Calculated properties

When an interstitial H2O (molecular or as 2 OH) in a-In-Ga-Zn-O with In:Ga:Zn = 1:4:1 (charge 0, as a whole molecule, with O bonded to In at 2.31 Å) is calculated with DFT-r2SCAN (remark: a learned potential made the glass), the highest harmonic LVM wavenumber of the defect in a rigid host is 3599 1/cm and the QTAIM charge of that O atom is -1.28 e.